DFT results

DFT (LDA) gives Pd₂CoNiGe₂ (space group P4̄m2) (remark: doubtful: it includes the strain energy of another functional's geometry) an alloy formation enthalpy from the P4/nmm parent compounds PdNiGe and PdCoGe of -17.52 meV per atom.